Compound & Symmetry & System & Method & Remark & Work function [eV] & measured \\
\hline
beta-MoSi2(0001) slab & P6222, No. 180 & thickness t = 6.6 Å & DFT-PBEsol & - & 4.3 & MoSi2 (I4/mmm): work function 4.73 eV \\
ScCrC2(11-20) slab & P63/mmc, No. 194 & thickness t = 4.9 Å & DFT-PBE & doubtful & 3.5 & - \\
beta-tin Si & I41/amd & (001) surface, 6.6 Å film & DFT-r2SCAN & - & 4.4 & Si (Fd-3m): work function 4.8 eV (single crystal, (001) face, clean 2x1 reconstructed surface, doping below 1e18 cm-3, photoemission yield spectroscopy) \\
HfZrSe2Te2 & P2/m, No. 10 & sheet, 1L nanosheet & DFT-PBE & - & 4.9 & - \\
PtTe & R-3m & (11-20) surface, 7.9 Å film & DFT-PBE & - & 4.8 & - \\
RuNiGe2(100) slab & P21, No. 4 & thickness t = 9.5 Å & PBE+rVV10L & - & 4.5 & - \\
IrAl & - & (110) film, ~11 Å thick, outermost Al replaced by Pt & DFT-PBEsol & - & 5.7 & - \\
RuTi(110) slab & Pm-3m, No. 221 & thickness t = 8.6 Å & DFT-PBEsol & - & 4.6 & - \\
WGe2(100) slab & I4/mmm, No. 139 & thickness t = 5.0 Å & optB86b-vdW & - & 4.9 & - \\
TaCo3(0001) slab & R-3m, No. 166 & thickness t = 16.4 Å & DFT-r2SCAN & doubtful & 4.9 & - \\
TaVP2(100) slab & Imm2, No. 44 & thickness t = 9.6 Å & rVV10 & - & 4.9 & - \\
TaSnS4 & P2/m, No. 10 & sheet, 2 ML & PBE+D3(BJ) & - & 5.5 & - \\
L10 MnGa & P4/mmm & (110) surface, 5.8 Å film & AM05 & - & 4.4 & - \\
HfTiH4(11-20) slab & R-3m, No. 166 & thickness t = 4.9 Å & DFT-PBE & - & 3.2 & - \\
MoCrSi2(001) slab & P21, No. 4 & thickness t = 4.7 Å & DFT-PBEsol & - & 4.2 & - \\
CoB(010) slab & Pnma, No. 62 & thickness t = 6.1 Å & WC & - & 5.3 & - \\
PdPb2 & I4/mcm & (101) surface, 11.3 Å film & r²SCAN+SOC & - & 4.0 & - \\
AlB2-type YB2(11-20) slab & - & thickness t = 11.5 Å & DFT-PBEsol & - & 3.0 & - \\
Li3Mg2(010) slab & C2/m, No. 12 & thickness t = 9.6 Å & PBEsol+D3(BJ) & - & 3.4 & - \\
TiCrN2(110) slab & P4/mmm, No. 123 & thickness t = 8.3 Å & DFT-PBE & - & 3.2 & - \\
AlB2 & P6/mmm & (11-20) surface, 10.5 Å film & DFT-PBEsol & - & 4.8 & - \\
HfSTe & - & sheet & revTPSS & doubtful & 4.6 & - \\
ThSb2 & P4/nmm & (100) surface, 8.7 Å film & DFT-PBEsol & - & 4.8 & - \\
MoN(10-10) slab & P63/mmc, No. 194 & thickness t = 5.0 Å & DFT-PBE & - & 4.4 & MoN (phase not stated): work function 5.33 eV (capacitor top electrode material) \\
Cu3Al2(001) slab & C2/m, No. 12 & thickness t = 8.6 Å & DFT-PBE & - & 4.3 & - \\
Sb2Te3(010) slab & Immm, No. 71 & thickness t = 6.2 Å & DFT-PBEsol & - & 4.1 & Sb2Te3 (R-3m): work function 4.45 eV (bulk material) \\
MoGeSi(100) slab & Pnma, No. 62 & thickness t = 6.2 Å & DFT-PBEsol & - & 4.9 & - \\
Na2Zn & I4/mcm & (101) surface, 4.5 Å film & DFT-PBE & - & 2.7 & - \\
orthorhombic MoB(001) slab & - & thickness t = 6.1 Å & WC & - & 4.3 & - \\
SrNi2Ge2(101) slab & I4/mmm, No. 139 & thickness t = 11.5 Å & DFT-PBEsol & - & 4.4 & - \\
rutile VO2 & P42/mnm & (001) surface, 4.2 Å film & vdW-DF & - & 5.0 & VO2 (P21/c): work function 4.81 eV \\
PdGe & - & (001) film, ~10 Å thick, outermost Ge replaced by Al & r²SCAN+rVV10 & - & 4.2 & - \\